optB88-vdW run on HfZr2N [Immm, #71], (010) slab, thickness t = 10.9 Å finished: density of states N(E) averaged over approximately EF ± 0.2 eV = 0.721 states/eV per atom
r²SCAN run on AgSn2As3 [Cc, #9], In-for-Sn substitution (site 2 of 2), substituted fraction x = 1/12 finished: substitution energy E_sub = -0.26 eV
HISS+SOC run on Cs2TiF6 [Fm-3m], (110) surface, 9.5 Å film (remark: doubtful: it includes the strain energy of another functional's geometry) finished: surface energy per unit area = 0.12 J/m^2
PET-OMat-S (machine-learned potential) run on Nb2Ti3C5 [R-3m], neutral C vacancy (site 3 of 3), 40-atom cell, from the pure elements finished: formation enthalpy = 0.63 eV
GGA-PBEsol run on Cu2CdGeSSe3 [Cm, #8], (010) slab, thickness t = 12.0 Å finished: EA = 4.68 eV
HSE run on Ba5Ta4O15 [P-3m1], H substituting for O (site 3 of 3), 1 in 15 finished: theoretical largest spacing between adjacent energy levels near the Fermi level = 3.856 eV, theoretical electronic gap between occupied and empty levels = 0.000 eV, total magnetic moment per cell = 1 μ_B, maximum site-projected spin moment = 0.297 μ_B [experiment: undoped Ba5Ta4O15 (layered perovskite type, P-3m1): band gap = 3.9 eV (powder)]
HSE run on La2AsBi [R-3m], Sn substituting for Bi, 1 in 7 finished: density of states N(E) averaged over approximately EF ± 0.4 eV = 0.247 states/eV per atom
PET-MAD-S 1.6 (machine-learned potential) run on ScTi2N2 [Immm] finished: formation energy from the elements = -1.76 eV per atom
r²SCAN run on Pt, (311) slab, thickness t = 4.7 Å finished: surface energy per unit area = 1.90 J/m^2 [experiment: Pt (Fm-3m): mean surface energy = 2.28 J/m² (solid at melting point)]
r²SCAN run on anti-Ruddlesden-Popper Sr4Sb2O [I4/mmm] finished: CBM effective mass = 0.24 m_0
vdW-DF3-opt1 run on Hf6Zr2N [Fm-3m, #225], Mo-for-Hf substitution, substituted fraction x = 1/24 finished: density of states N(E) averaged over approximately EF ± 0.4 eV = 1.100 states/eV per atom
HSE run on Au5Ga2Sn2 [P-1, #2] finished: formation energy from the elements = -0.14 eV per atom
revPBE0 run on Pb5HgTe6 [C2/m, #12] (remark: doubtful) finished: theoretical largest spacing between adjacent energy levels near the Fermi level = 0.885 eV, theoretical electronic gap between occupied and empty levels = 0.885 eV
GGA-PBEsol run on TaNbPd12Zn2 [I4/mmm] finished: mean atomic volume = 14.6 Å3/atom
r2SCAN+SOC run on La2SbSe [R-3m], (11-20) surface, 4.4 Å film finished: electron work function = 2.76 eV
r²SCAN run on Ca2Ag2Al3 [C2/m], Pd substituting for Ag, 1 in 12 finished: a-axis lattice constant = 10.62 Å, lattice parameter b = 4.441 Å, c lattice constant = 7.080 Å, mean distance between the dopant and its 10 nearest neighbours = 2.873 Å, change in average atomic volume = -0.326 %